optB88-vdW//r2SCAN+rVV10 gives the reaction Hf(NMe2)4 → Hf(NMe2)3* + NMe2* (Hf(NMe2)4 = tetrakis(dimethylamido)hafnium) at a full inhibitor layer of 1-octanethiol (bound by OctSH → C8H17S* + ½ H2; 6.1 per nm²), less one molecule per cell, on clean (110) facet of W (A = 1.48 nm² per cell) (remark: not checked against measurements; from a constrained structure, not a true saddle; the inhibitors move aside, over an unknown barrier) a transition-state energy referenced to the reactants at infinite separation of 6.83 eV, a ΔE‡ (from the adsorbed state) of 7.63 eV and a ΔE$_{TS}$ = E$_{TS}$(with inhibitor) − E$_{TS}$(without inhibitor), best site on each surface of 9.79 eV. optB88-vdW//r2SCAN+rVV10 predicts that the reaction [C6H6N]* + InMe3 → Me* + [C6H6N]InMe2 (InMe3 = trimethylindium) at a full inhibitor layer of aniline (bound by aniline + OH* → C6H6N* + H2O; 4.2 per nm²), less one molecule per cell, on amorphous HfO2 with 6.7 OH per nm² (1.19 nm² cell) (remark: not checked against measurements; from a constrained structure, not a true saddle; one patch of a glass that a learned potential made; the products lie above the transition state) has a transition-state energy referenced to the reactants at infinite separation of 0.14 eV. rev-vdW-DF2//r2SCAN+rVV10 gives the reaction Ru(tmm)(CO)3 → Ru(tmm)(CO)2* + CO* (Ru(tmm)(CO)3 = tricarbonyl(trimethylenemethane)ruthenium) at a full inhibitor layer of CF3C2H4SH (bound by CF3C2H4SH → C3H4SF3* + ½ H2; 5.7 per nm²) on clean (0001) facet of Ru (A = 1.57 nm² per cell) (remark: not checked against measurements; from a constrained structure, not a true saddle; the inhibitors move aside, over an unknown barrier) a transition-state energy referenced to the reactants at infinite separation of 5.90 eV, a ΔE‡ (from the adsorbed state) of 6.13 eV and a ΔE$_{TS}$ = E$_{TS}$(with inhibitor) − E$_{TS}$(without inhibitor), best site on each surface of 9.24 eV. r2SCAN+rVV10 gives the reaction Co(CO)3(NO) → O* + C3CoNO3* on pristine (100) surface of TiN (A = 1.16 nm² per cell) (remark: this method missed its lab check on barriers; its electronic state is in doubt; other bonds change too) a transition-state energy referenced to the reactants at infinite separation of -1.95 eV.